PdNi (R-3m), (11-20) surface, 6.7 Å film
functional: DFT-PBE
average nearest-neighbor distance ⟨dNN⟩: 2.517 angstrom
extent of the slab's atomic coordinates along the surface normal: 5.423 angstrom
min. internuclear distance: 2.403 angstrom

zirconium monocarbide, (001) film, approximately 9 Å thick, with Mo on the outermost Zr sites
functional: DFT-PBEsol
average nearest-neighbor distance ⟨dNN⟩: 2.110 angstrom
thickness excluding van der Waals radii: 6.744 angstrom
nearest-neighbour separation between a substitutional atom and the host film: 1.961 angstrom

hexagonal MoPI (P6₃mc, hexagonal), sheet, 3-layer-thick film
functional: PBE+D3(BJ)
average nearest-neighbor distance ⟨dNN⟩: 2.551 angstrom
thickness excluding van der Waals radii: 15.92 angstrom
average layer-to-layer distance: 6.209 angstrom

cobalt metal, (111) film, approximately 8 Å thick, with Pd on the outermost Co sites
functional: DFT-PBE
average nearest-neighbor distance ⟨dNN⟩: 2.458 angstrom
thickness excluding van der Waals radii: 6.469 angstrom
nearest-neighbour separation between a substitutional atom and the host film: 2.682 angstrom

orthorhombic tridymite (SiO2) (C2221), (110) surface, 13.0 Å film
functional: DFT-PBEsol
average nearest-neighbor distance ⟨dNN⟩: 1.589 angstrom
extent of the slab's atomic coordinates along the surface normal: 11.52 angstrom
min. internuclear distance: 1.533 angstrom

trigonal HfSSe (P3m1, trigonal), sheet, 2-layer-thick film
functional: PBE+D3(BJ)
average nearest-neighbor distance ⟨dNN⟩: 2.582 angstrom
thickness excluding van der Waals radii: 8.987 angstrom
average layer-to-layer distance: 5.952 angstrom

monoclinic SbP₂ (P2₁/m, monoclinic), sheet, 2-layer-thick film
functional: PBE+D3(BJ)
average nearest-neighbor distance ⟨dNN⟩: 2.373 angstrom
thickness excluding van der Waals radii: 6.269 angstrom
average layer-to-layer distance: 3.748 angstrom

rock-salt SnSe (Fm-3m), (110) surface, 10.5 Å film
functional: DFT-PBEsol
average nearest-neighbor distance ⟨dNN⟩: 2.863 angstrom
extent of the slab's atomic coordinates along the surface normal: 8.147 angstrom
min. internuclear distance: 2.829 angstrom